DFT results

- VHfTi2O8 (space group Pm): revTPSS electron effective mass m* 1.77 m0
- Hf2TeSO10 (space group Pmc21): RPBE electron effective mass m* 1.10 m0